Calculated properties

1. tetragonal Y$_{5}$NS$_{4}$ in I4/mmm: r2SCAN meta-GGA colour CIELAB (L*) 83, colour CIELAB (a*) -8, colour CIELAB (b*) 57, colour CIELAB (C*) 58
2. monoclinic RhGe in P2$_{1}$/c: r2SCAN meta-GGA colour CIELAB (L*) 76, colour CIELAB (a*) 1, colour CIELAB (b*) 1, colour CIELAB (C*) 1
3. tetragonal Cs$_{2}$RbTl$_{2}$Br$_{7}$ in I4/mmm: r²SCAN+rVV10 colour CIELAB (L*) 41, colour CIELAB (a*) -6, colour CIELAB (b*) 7, colour CIELAB (C*) 9
4. rhombohedral Mg$_{3}$Pd$_{3}$In in R-3m: r2SCAN meta-GGA colour CIELAB (L*) 88, colour CIELAB (a*) -2, colour CIELAB (b*) 29, colour CIELAB (C*) 29
5. TaNb12Bi3 in Pmmm: r2SCAN meta-GGA colour CIELAB (L*) 81, colour CIELAB (a*) 1, colour CIELAB (b*) 1, colour CIELAB (C*) 2
6. La2Ni3CuSb4 in P-4m2: r2SCAN meta-GGA colour CIELAB (L*) 76, colour CIELAB (a*) 1, colour CIELAB (b*) 4, colour CIELAB (C*) 4
7. Sc10Si3Sb3 in P-62m: r2SCAN meta-GGA colour CIELAB (L*) 73, colour CIELAB (a*) 1, colour CIELAB (b*) 5, colour CIELAB (C*) 5
8. orthorhombic CaLaIrCu in Amm2: r2SCAN meta-GGA colour CIELAB (L*) 76, colour CIELAB (a*) -1, colour CIELAB (b*) -1, colour CIELAB (C*) 1
9. tetragonal AgCu$_{2}$GeS$_{4}$ in I-42m: r2SCAN meta-GGA colour CIELAB (L*) 51, colour CIELAB (a*) -10, colour CIELAB (b*) -3, colour CIELAB (C*) 11
10. tetragonal Sr$_{2}$Pt$_{4}$In$_{3}$Sb in P-4m2: r2SCAN meta-GGA colour CIELAB (L*) 84, colour CIELAB (a*) 0.00, colour CIELAB (b*) 10, colour CIELAB (C*) 10
11. tetragonal ScRuSb$_{2}$ in P4/nmm: r2SCAN meta-GGA colour CIELAB (L*) 79, colour CIELAB (a*) 1, colour CIELAB (b*) 2, colour CIELAB (C*) 2
12. rhombohedral Rh$_{3}$Zn$_{4}$ in R-3: r2SCAN meta-GGA colour CIELAB (L*) 80, colour CIELAB (a*) 0.00, colour CIELAB (b*) 4, colour CIELAB (C*) 4
13. Gd2SnH2 in I4/mmm: r2SCAN meta-GGA colour CIELAB (L*) 73, colour CIELAB (a*) 4, colour CIELAB (b*) -5, colour CIELAB (C*) 6
14. rhombohedral Ca$_{3}$TaNb$_{3}$N$_{8}$ in R-3m: r2SCAN meta-GGA colour CIELAB (L*) 61, colour CIELAB (a*) -4, colour CIELAB (b*) -7, colour CIELAB (C*) 8
15. monoclinic PtSn$_{2}$Bi$_{2}$Se$_{2}$ in C2/m: r²SCAN+rVV10 colour CIELAB (L*) 79, colour CIELAB (a*) 0.00, colour CIELAB (b*) -3, colour CIELAB (C*) 3
16. cubic LuPu$_{2}$O$_{4}$ in Fd-3m: r²SCAN+U colour CIELAB (L*) 48, colour CIELAB (a*) -2, colour CIELAB (b*) 9, colour CIELAB (C*) 9
17. orthorhombic Ti$_{2}$Ru$_{3}$Ge in Cmmm: r2SCAN meta-GGA colour CIELAB (L*) 80, colour CIELAB (a*) 0.00, colour CIELAB (b*) -3, colour CIELAB (C*) 3
18. monoclinic La$_{2}$Rh$_{2}$Sn in C2/c: r2SCAN meta-GGA colour CIELAB (L*) 76, colour CIELAB (a*) 1, colour CIELAB (b*) 0.00, colour CIELAB (C*) 1
19. La2Ir3PdSn4 in P-4m2: r2SCAN meta-GGA colour CIELAB (L*) 73, colour CIELAB (a*) 0.00, colour CIELAB (b*) 4, colour CIELAB (C*) 4
20. orthorhombic Ta$_{4}$RhC$_{2}$ in Cmcm: r2SCAN meta-GGA colour CIELAB (L*) 78, colour CIELAB (a*) 1, colour CIELAB (b*) 5, colour CIELAB (C*) 5
21. B2 DyCd: r2SCAN meta-GGA colour CIELAB (L*) 75, colour CIELAB (a*) 1, colour CIELAB (b*) 1, colour CIELAB (C*) 2
22. cubic YCuZnIn in F-43m: r2SCAN meta-GGA colour CIELAB (L*) 83, colour CIELAB (a*) 0.00, colour CIELAB (b*) 5, colour CIELAB (C*) 5
23. tetragonal RhAg$_{8}$ in I4/mmm: r2SCAN meta-GGA colour CIELAB (L*) 89, colour CIELAB (a*) -1, colour CIELAB (b*) 6, colour CIELAB (C*) 6
24. Zr2Co6C in Fm-3m: r2SCAN meta-GGA colour CIELAB (L*) 80, colour CIELAB (a*) 2, colour CIELAB (b*) -2, colour CIELAB (C*) 3